Calculated properties

Sc₂ZrGe₅Te in Pmmn, No. 59 was studied in r²SCAN, where its density equals 6.16 g/cm³, its energy above competing phases equals 67 meV/atom, its cohesive energy equals 4.61 eV/atom and its states at Fermi level equals 0.35 per eV per atom.

CsLiHfTeS₂ in Cmcm, No. 63 (treated as non-magnetic) was studied in r2SCAN+rVV10, where its density equals 5.09 g/cm³ and its cohesive energy equals 4.45 eV/atom.

NaLiSr₂Th₂Cu₅Si₅ in R3m, No. 160 was studied in r2SCAN+rVV10, where its density equals 5.77 g/cm³, its cohesive energy equals 4.46 eV/atom and its states at Fermi level equals 0.215 per eV per atom.

Within r²SCAN, AgBi16Zr15O56 in P1 is found to have a density of 7.25 g/cm³, an energy above competing phases of 44 meV/atom and a cohesive energy of 5.69 eV/atom.

Within r2SCAN+D4, GaAl₂Se₃ in P-3c1, No. 165 is found to have a density of 3.99 g/cm³ and an energy above competing phases of 43 meV/atom.

Within r²SCAN, Th₂ScSi₂ in P4/mbm, No. 127 is found to have a density of 7.86 g/cm³, an energy above competing phases of 11 meV/atom, a cohesive energy of 5.77 eV/atom and a states at Fermi level of 0.91 per eV per atom.

Within r2SCAN+rVV10, NaMg₂Zr₃ in P-6m2, No. 187 is found to have a density of 3.96 g/cm³, an energy above competing phases of 95 meV/atom, a cohesive energy of 3.70 eV/atom and a states at Fermi level of 0.64 per eV per atom.

Within r²SCAN, Ba₈Zn₄TaW₃O₂₄ in Pm-3m, No. 221 is found to have a density of 7.63 g/cm³, an energy above competing phases of 20 meV/atom, a cohesive energy of 5.75 eV/atom and a states at Fermi level of 0.33 per eV per atom.